Computed values

Calculations on a gain peak (mostly the scissor of CH2 bonded to two C; the higher in wavenumber of 2 such) in the infrared difference spectrum (after less before, reacting groups only, field normal to the surface, 20 cm-1 line width) of the step O-H* + Ir(EtCp)(cod) → O-Ir(cod)* + EtCpH (cod = 1,5-cyclooctadiene) on α-cristobalite SiO2(101) with 4.9 single silanols per nm² (1.6 nm² cell) with r2SCAN+rVV10 (remark: such values missed their lab check in r2SCAN+rVV10; the product may have lower forms) yield a harmonic normal-mode frequency of 1504 cm-1.